First-principles data

aqueous [In(C2H5O7P2)(OH)(H2O)3]⁻, octahedral, singlet, ligand bound by 2 phosphoryl O, protonated at alcohol O and phosphoryl O; ligand, in any protonation state: 1-hydroxyethane-1,1-diphosphonate by ωB97M-V/SMD//B3LYP-D4 with no outer waters => lowest Wiberg bond order from In to the ligand's phosphoryl O 0.35, highest Wiberg bond order from In to the ligand's phosphoryl O 0.40, Wiberg bond order from In to hydroxide 0.59, lowest Wiberg bond order from In to water 0.26, highest Wiberg bond order from In to water 0.29